Calculations on the bcc W Σ9 (114)[1-10] symmetrical tilt grain boundary containing Cu (substitutional solute on the W site, 1.17 atoms nm⁻²) with PBEsol + Landauer transport (remark: the same calculation in r2SCAN missed its lab check on pure metals' clean boundaries; the functionals differ widely on the added resistance; may not be converged) yield a solute contribution to the specific grain boundary resistance of 0.040 fΩ m², a specific resistance of 1.26 fΩ m², an electron reflection coefficient R (mean) of 54.6 % and a Landauer–Büttiker conductance per unit area of 0.4329 ×10¹⁵ S/m².
Calculations on the fcc Ir Σ9 (114)[1-10] symmetrical tilt grain boundary containing Cl (substitutional solute on the Ir site, 0.8 atoms nm⁻²) with r²SCAN + Landauer transport (remark: this method missed its lab check on pure metals' clean boundaries; a lower structure may exist; may not be converged) yield a solute contribution to the specific grain boundary resistance of 0.024 fΩ m², a specific resistance of 0.574 fΩ m², an electron reflection coefficient R (mean) of 54.0 % and a Landauer–Büttiker conductance per unit area of 0.9404 ×10¹⁵ S/m².